crystal, case, method, remark, result
elementary step N2H4* → 2 NH2* over Rh(111) in the presence of 1.9 coadsorbed acac ligands per nm², "1.57 nm² cell, acac: acetylacetonate", r2SCAN+rVV10//rev-vdW-DF2, not checked against measurements; the slab's lower magnetic state isn't used, reaction energy (each species adsorbed separately) -0.94 eV
reaction Mo(acac)* + O* → Mo(CH3C(O)CHC(CH2)O)* + OH* on Mo(321), acac: acetylacetonate, rev-vdW-DF2, this method puts whole depositions too far uphill, reaction energy (each species adsorbed separately) 0.08 eV
amorphous Si3N4 with 4.3 NH2 and 4.3 NH per 100 Å² of surface, "reaction N-H* + HfCp(OMe)3 → N-Hf(C5H5)(OMe)2* + MeOH (HfCp(OMe)3 = (cyclopentadienyl)trimethoxohafnium), 1.16 nm² cell", HSE06-D3(BJ)//r2SCAN+rVV10, not checked against measurements; its edge-sharing tetrahedra may be unusually reactive; one patch of a glass that a learned potential made; the slab has a lower form, reaction energy (from the separated reactants to the adsorbed products) -0.66 eV; reaction energy (from the separated reactants to the separated products) -0.31 eV; desorption energy of the gaseous product 0.35 eV
CCHC(C)CO* → CCHCC* + CO* on Ru(10-11), -, optB88-vdW//rev-vdW-DF2, not checked against measurements, reaction energy (each species adsorbed separately) -0.61 eV
surface reaction Al(CH3CH(CH3)O)Cl2(ads) → Al(CH3CH(CH3)O)Cl(ads) + Cl(ads) on Al-terminated γ-TiAl(110), -, RPBE//rev-vdW-DF2, this method puts whole depositions too far uphill, reaction energy (each species adsorbed separately) 0.22 eV
the reaction Co(Me-amd)2* → Co(CH3NC(CH3)NCH2)(Me-amd)* + H* on Co/Si-terminated CoSi(100), "Me-amd: N,N'-dimethylacetamidinate", rev-vdW-DF2, this method puts whole depositions too far uphill, reaction energy (each species adsorbed separately) 0.17 eV
the reaction Al(C2H5)3F* → Al(C2H5)2F* + C2H5* on Al-terminated Al3Ti(110), -, r2SCAN+rVV10//rev-vdW-DF2, this method puts whole depositions too far uphill, reaction energy (each species adsorbed separately) -0.22 eV
Al(CH3)2Cl* + ScCl3* → Al(CH3)2Cl2* + ScCl2* step on the (111) surface of Al3Sc with mixed Al/Sc termination, -, r2SCAN+rVV10//rev-vdW-DF2, this method puts whole depositions too far uphill, reaction energy (each species adsorbed separately) 1.08 eV
amorphous HfO2 with 6.7 OH per nm², "reaction O-H* + Hf(NMe2)4 → O-Hf(NMe2)3* + HNMe2 (Hf(NMe2)4 = tetrakis(dimethylamido)hafnium) at a full inhibitor layer of (diethylamino)trimethylsilane (bound by SiMe3(NEt2) + H* → SiC3H9* + C4H11N; 2.5 per nm²), less one molecule per cell,, 1.19 nm² cell", optB88-vdW//r2SCAN+rVV10, not checked against measurements; includes a rearrangement of the surface; one patch of a glass that a learned potential made, reaction energy (from the separated reactants to the separated products) -1.54 eV
clean Si(001)-(2×1) apart from the reaction site, "reaction SnH2* → SnH* + H* (decomposition of an adsorbed fragment; the group's H moves to a surface Si atom that is bonded to its site) bridging neighbouring atoms of two dimers in one row (Si and Si), 2.36 nm² cell", r2SCAN+rVV10, not checked against measurements, "reaction energy (to the product, at the best site found) -0.88 eV"
SiBrI3(ads) → SiI3(ads) + Br(ads) on Si-terminated TaSi2(10-12), -, rev-vdW-DF2, not checked against measurements, reaction energy (each species adsorbed separately) -1.52 eV
amorphous Al2O3 with 7.2 OH per nm², "reaction CH3O3S* + H2 → MeSO3H + H* at a full inhibitor layer of methanesulfonic acid (bound by MeSO3H + OH* → CH3SO3* + H2O; 3.6 per nm²), 1.11 nm² cell", rev-vdW-DF2//r2SCAN+rVV10, r2SCAN+rVV10 missed its lab check on layers' densities and losses; one patch of a glass that a learned potential made; the reference surface relaxed to a lower form; the slab has a lower form, reaction energy (from the separated reactants to the adsorbed products) 1.45 eV; reaction energy (from the separated reactants to the separated products) 2.52 eV; desorption energy of the gaseous product 1.07 eV